Calculated properties

Task: estimate the DFT (LDA) result for Zr5Te4 (001) (I4/m) (3.8 Å film).
Answer: E_vac − E_VBM 3.7 eV